Calculated properties

PBEsol on HSE06 geometries gives an O vacancy (charge +2; 0.6 Å into the amorphous In3GaZn2O8 from the interface; nearest its centre are O at 2.0 Å, Al at 2.0 Å and In at 2.3 Å) in a stack of amorphous Al2O3 film on amorphous In3GaZn2O8 (remark: atoms' shifts narrowly missed their lab check; one small model of the interface; includes a wider rearrangement of the stack; atoms move off their sites) an initial-state O 1s XPS shift produced by the defect at a single atomic site 3.5 Å from its center of -0.49 eV, an initial-state O 1s XPS shift produced by the defect at a single atomic site 3.7 Å from its center of -0.27 eV, an initial-state In 3d XPS shift produced by the defect at a single atomic site 3.8 Å from its center of -0.03 eV and an initial-state Zn 2p XPS shift produced by the defect at a single atomic site 3.9 Å from its center of 0.27 eV.

HISS + transition-state theory with a kT/h prefactor predicts that the •Ga≡As3 defect near the Al2O3/In0.5Ga0.5As(110) interface (1.2 Å into the In0.5Ga0.5As from interface 1, the upper (110) face of In0.5Ga0.5As against Al2O3, total charge -1, reaction: Ga-H + H in a bond of the channel → bare Ga + H2) (remark: one path at one site in one model; the atom ends bonded to another, not bare; the bonds that change differ from those named; not checked against measurements) has a log10 of the backward rate constant in s⁻¹, including ZPE correction, at 125 °C of 0.8 and a log10 of the backward rate constant in s⁻¹, including ZPE correction, at 400 °C of 6.0.

rev-vdW-DF2 predicts that the reaction SiH3N(CH3)2* → N(CH3)2* + SiH3* on Ru/Si-terminated CsCl-type RuSi(110) precovered with 4.1 N(CH3)2 per nm² (0.97 nm² of surface per periodic cell) (remark: this method missed its lab check on clean surfaces' barriers; the saddle has no imaginary mode on a rigid slab; the surface itself rearranges; the layer rearranges into a higher form than its reference, and a lower one may exist; further bonds break past the saddle) has an E_TS − E(gas-phase reactant) of 0.86 eV and a change in transition-state energy from the clean surface, with both energies relative to the gas of 1.86 eV.

PBEsol ΔSCF on r2SCAN+rVV10 geometries gives a surface N atom (bonded to 3 Al, and to C of the adsorbate; 0.1 Å below the adsorbate-free surface's top heavy atom) beside intact adsorbed CoCp(CO)2 on clean (10-10)-oriented AlN surface (adsorbed at an areal density of 1.08/nm²) (remark: its lab check passed, but had no case like this) an E_B(N 1s) (adsorbate-free surface E_vac = 0, calibrated to one experimental line) of 402.69 eV and a N 1s core-level shift with respect to the substrate line of 1.34 eV.